Task: estimate the r²SCAN+rVV10 result for AgVMoS4 (space group Cmcm).
Answer: shear elastic modulus 31 GPa and Young's modulus of elasticity 82 GPa

Task: estimate the r²SCAN+rVV10 result for Ru2Si2O9 (space group Cm).
Answer: largest atom-resolved magnetic moment 1.08 μB, μ<sub>0M</sub> 0.00 T and energy of the lowest non-ferromagnetic order relative to the ferromagnetic state -153 meV per magnetic atom

Task: estimate the r2SCAN meta-GGA result for Ag1 Be1 Na1 S4 Si1 (space group C222<sub>1</sub>).
Answer: cell volume per atom 20.2 Å3/atom

Q: What does HSE06 hybrid DFT give for Cd3 Ge1 Mg1 S6 (space group Cc)?
A: The cell volume per atom is 23.4 Å3/atom.